First-principles data

Au7InGe2 in I4/mmm was studied in r²SCAN, where its formation energy equals 0.03 eV/atom. Within r²SCAN, Sc2NiPt3 in #65 is found to have an interband ε2 at 0.5 eV of 23, an interband ε2 at 0.75 eV of 24, an interband ε2 at 1 eV of 31, an interband ε2 at 1.25 eV of 27, an interband ε2 at 1.5 eV of 28 and an interband ε2 at 2 eV of 26.